Simulation summary

Compound	Case	Functional	Remark	Decadic logarithm of the forward rate coefficient in s⁻¹ at 200 °C	Decadic logarithm of the forward rate coefficient in s⁻¹ at 300 °C	Decadic logarithm of the forward rate coefficient in s⁻¹ at 400 °C
reaction Mo(PhMe)2* → Mo(cyclo[C(CH2)CHCHCHCHCH])(PhMe)* + H* on Mo(110) precovered with 1.1 PhMe per nm²	slab area 1.75 × 10⁻¹⁴ cm² per cell	harmonic transition-state theory on RPBE//rev-vdW-DF2	the barrier may be far too high, as the path may not begin at the reactant's lowest pose; may be too fast, as any rise to the separated fragments isn't counted; the reactant is unbound in this method, so this means little	8.5	9.3	9.9